## SnBiSbTe4, sheet, +3% biaxial strain in its plane
HSE06@PBE results
IP: 5.36 eV

## AlS, 2D sheet, keeping the GaS lattice
optB88-vdW results
IP: 6.22 eV

## SnPtS2Te2, 2D sheet
PBE results
remark: doubtful
IP: 4.41 eV

## VReSe2S2, sheet, -0.5% uniaxial strain in its plane, at right angles to a shortest lattice vector
r²SCAN results
remark: doubtful
IP: 5.53 eV

## ordered PdTe0.5Se0.5S, 2D sheet
PBE0@PBE results
remark: doubtful
IP: 6.29 eV

## ordered Hf0.5Zr0.5SeTe, 2D sheet, +6% uniaxial strain along the shortest lattice vector
PBEsol results
IP: 5.08 eV

## GeS, 2D sheet, biaxially strained in plane by -2.4%
PBE0@PBE results
IP: 5.84 eV

## CrOBr, sheet, -1.5% biaxial strain in its plane
PBE+U results
IP: 6.08 eV

## W2Se3S, sheet, -2% biaxial strain in its plane
HSE06@PBE results
IP: 5.31 eV

## ScCl3, 2D sheet
PBEsol results
IP: 8.13 eV

## CaH2O2, 2D sheet, biaxially strained in plane by -3%
PBE results
IP: 4.85 eV

## GeSb2Se4, 2D sheet
LDA results
remark: doubtful
IP: 5.01 eV

## Bi2Te2S, 2D sheet, +1.2% uniaxial strain along the shortest lattice vector
PBE results
IP: 5.49 eV

## SnSe, 2D sheet
LDA results
IP: 4.34 eV

## ordered W0.5Mo0.5S2, 2D sheet, biaxially strained in plane by +0.75%
LDA results
IP: 6.08 eV

## CdI2, 2D sheet
PBE results
IP: 6.41 eV

## GeBiSbSe4, 2D sheet
PBEsol results
remark: doubtful
IP: 5.62 eV

## GeSe, 2D sheet
LDA results
IP: 4.41 eV

## TiS2, 2D sheet, keeping the SnS2 lattice
PW91 results
IP: 6.48 eV

## HfSe2, sheet
HSE06 results
IP: 5.97 eV

## In2SbBr, 2D sheet
RPBE results
IP: 4.47 eV

## In3Se2S, sheet, +0.5% biaxial strain in its plane
r²SCAN results
remark: doubtful
IP: 6.35 eV

## BN, 2D sheet
HSE06 results
IP: 6.62 eV

## ordered Hf0.75Zr0.25Se2, 2D sheet
RPBE+SOC results
IP: 5.33 eV